[HSE06] T2-Ta5B2Si (I4/mcm), neutral Si-on-B antisite, 32-atom cell: density of states within about 0.4 eV of the Fermi energy = 0.220 states/eV per atom
[r2SCAN] Cl6In2KY (R3, No. 146), Cd replacing In (site 2 of 2), on 1 of 6 sublattice sites: net spin magnetic moment per cell = 1 μ_B, largest atomic spin magnetic moment = 0.488 μ_B
[PET-MAD-S 1.6 (machine-learned potential)] (010) As3MoPTa3 surface (Cm, No. 8), 5.0 Å slab: surface energy σ = 2.47 J m⁻²
[HSE06] Al2BP3 (Imm2), (100) surface, 7.2 Å film: ionisation energy = 6.05 eV
[HSE06] CrMo5N8W2 (P3m1, No. 156): density of states within about 0.4 eV of the Fermi energy = 0.337 states/eV per atom
[HSE06] C15 Cr2Nb (Fd-3m, No. 227), Cd replacing Cr, on 1 of 16 sublattice sites: substitution energy = 0.87 eV
[HSE06] BeCd3Te4 (I-42m, No. 121): calculated lowest direct band-gap energy E_dir = 1.998 eV
[r2SCAN] Cd3Zn4S4Se3 (R3m): lattice parameter a = 4.025 Å, c-axis length = 69.88 Å
[PBEsol] Ga5P2Sb3 (R3m): E_form = -0.16 eV/atom
[PET-OMAD-S (machine-learned potential)] LiNaTe (P4/nmm, No. 129): bulk modulus B = 24 GPa
[HSE12s] CMo4N7Zr4 (Pm, No. 6), neutral Mo vacancy (site 3 of 4), simulation box of 32 atoms: density of states within about 0.4 eV of the Fermi energy = 0.264 states/eV per atom
[HSE06] (100) Ge2LaPtRh surface (P4/nmm, No. 129), 8.5 Å slab: density of states within about 0.2 eV of the Fermi energy = 0.494 states/eV per atom
[r2SCAN] Ba3O6Sb (R-3, No. 148): density of states within about 0.4 eV of the Fermi energy = 0.807 states/eV per atom
[HSE06] F5Li2Mn (C2/c, No. 15), neutral F vacancy (next to 3 Li and 1 Mn), 32-atom supercell, referenced to the pure elements (remark: doubtful: it includes the strain energy of another functional's geometry): formation energy E_f = 3.32 eV
[HSE06] HfZn8Zr3 (P3m1, No. 156), neutral Zr vacancy (next to 1 Hf, 12 Zn and 3 Zr), 36-atom supercell, referenced to the pure elements (remark: doubtful: it includes the strain energy of another functional's geometry): formation energy E_f = 1.45 eV
[r2SCAN] MgAg2SnS4 (P-42m), Cd substituting for Ag, 1 in 8: substitution energy = -0.27 eV
[HSE12s] A15 SnV3, Sb replacing Sn, on 1 of 8 sublattice sites: density of states within about 0.4 eV of the Fermi energy = 0.778 states/eV per atom
[HSE06] Br4PdTl2 (P4/mmm, No. 123), neutral Br vacancy, 28-atom supercell, referenced to the pure elements (remark: doubtful: it includes the strain energy of another functional's geometry): formation energy E_f = 1.72 eV
[r²SCAN+rVV10] HfNiAl5 (P4/mmm), neutral H interstitial, 28-atom cell, from the pure elements: formation energy E_f = 0.17 eV
[PBEsol] Ni5Si (P-62m), (10-10) surface, 7.3 Å film: E_vac − E_F = 4.70 eV
[r2SCAN] AuLa8Pb2Pt5 (Fmm2, No. 42): V/N = 27.7 Å³/atom
[r²SCAN+D3(BJ)] BrClI2N4Zr4 (Fmm2, No. 42): electron effective mass = 0.48 m₀
[vdW-DF-C09] Ag3Ba4Ga (Pmm2, No. 25), neutral Ba vacancy (next to 6 Ag and 1 Ga), simulation box of 32 atoms: density of states within about 0.4 eV of the Fermi energy = 0.734 states/eV per atom
[r2SCAN] Hf4O (Fdd2): V/N = 18.3 Å³/atom
[r2SCAN] Ga4In3Sb7 (P1, No. 1): calculated energy gap between occupied and unoccupied states = 0.107 eV
[HSE06] As2LaNi (P4/nmm, No. 129) (remark: doubtful: it includes the strain energy of another functional's geometry): E_form = -1.01 eV/atom
[HSE12s] MoS4Te2W2 (Cm, No. 8), nanosheet, 1L (remark: doubtful): ionisation energy = 5.12 eV
[HSE12] (11-20) CoIn2NiSb2 surface (R3m, No. 160), 4.3 Å slab: calculated VBM–CBM gap = 0.00 eV
[PBEsol] (001) NbRh5Zr6 surface (Immm, No. 71), 13.7 Å slab: density of states within about 0.2 eV of the Fermi energy = 0.804 states/eV per atom
[MACE-MPA-0 (machine-learned potential)] CaCu3O12Si4 (Im-3, No. 204): Poisson's ratio from the Hill-averaged bulk and shear moduli = 0.243, v_L (polycrystal) = 9.434 km s⁻¹, shear sound speed (polycrystalline) = 5.496 km s⁻¹, elastic-constant Debye temperature T_D = 881.0 K
[r2SCAN] AlAu5Zn4 (P4/mmm, No. 123) (remark: doubtful): density of states within about 0.4 eV of the Fermi energy = 0.212 states/eV per atom
[r2SCAN] (010) AsGaInN surface (Cm, No. 8), 9.2 Å slab: EA = 4.53 eV